| compound | space group | functional | permittivity at 633 nm (ε1) | permittivity at 633 nm (ε2) |
|---|---|---|---|---|
| Y3GeO2 | Immm | DFT-r2SCAN | 1.8 | 5.7 |
| Hf3Pt12Sn | P4/mmm | DFT-r2SCAN | 17 | 39 |
| Pt15CuZn4 | P4/mmm | DFT-r2SCAN | -12 | 22 |
| Ba3PtAg | Cmmm | DFT-r2SCAN | -3.2 | 6.1 |
| Zr4CoP | P4/mcc | DFT-r2SCAN | -0.41 | 21 |
| Ta5As4 | I4/m | DFT-r2SCAN | 2.1 | 18 |
| La2MgCoAl | P4/mmm | DFT-r2SCAN | -6.1 | 15 |
| PdAl6Si2 | P-62m | DFT-r2SCAN | -5.8 | 53 |